Formula, Case, Functional, Remark, "Core-level C 1s binding energy (from the vacuum level of the adsorbate-free surface, calibrated to one measured line) [eV]"
OH-terminated α-cristobalite SiO₂(101) bearing 4.9 single Si–OH groups per square nanometer, "C atom (in C6H16HfN2; bonded to 3 H and C; one of 2 alike) of the adsorbed product of the step O-Hf(NEtMe)3* + H → O-Hf(NEtMe)2* + HNEtMe (earlier: Hf(NEtMe)4 binds at O-H and loses NEtMe as HNEtMe), coverage = 0.61/nm2", HSE06 ΔSCF on r²SCAN+rVV10 geometries, "its lab check passed, but had no case like this; the product may have lower forms", 290.09